First-principles data

| crystal | system | method | shortest nonbonded distance from C of the adsorbed species to H of the substrate surface [Å] |
|---|---|---|---|
| pyridine adsorbed on β-Si3N4(0001) with 6.0 Si-H and 6.0 NH per nm² | adsorbed as the whole molecule, 0.67 per square nanometre | r2SCAN+rVV10 | 2.45 |